Computed values

At the HSE06-D3(BJ)//r2SCAN+rVV10 level, the reaction Al-O-H* + Sn(NMe2)4 → Al-O-Sn(NMe2)3* + HNMe2 (next cycle's ligand exchange; following O-H* + AlMe3 → O-AlMe2* + CH4 and then O-AlMe2* + H2O → O-AlMe(OH)* + CH4 and then O-AlMe(OH)* + H2O → O-Al(OH)2* + CH4; the grafted Al is bonded to one O and one OH of the surface) on (101)-oriented alpha-cristobalite SiO₂ with a silanol number of 4.9 OH/nm2 (all single silanols) (1.63 nm² cell) (remark: the starting surface has a lower form) shows a slab ε_LUMO referenced to the vacuum level (after the step, any evolved gas removed) of -1.68 eV.